DFT results

Cu2NiSn (space group Fm-3m)
functional: revPBE+D3
magnetic moment: 0.00 Bohr magnetons per atom

cubic Cs2KMnF6
functional: BEEF-vdW
magnetic moment: 0.40 Bohr magnetons per atom

D022 VAl3
functional: optB88-vdW
magnetic moment: 0.00 Bohr magnetons per atom

CaTi2O4-type MgCr2O4
functional: DFT-LDA
remark: in its own antiferromagnetic order
magnetic moment: 0.00 Bohr magnetons per atom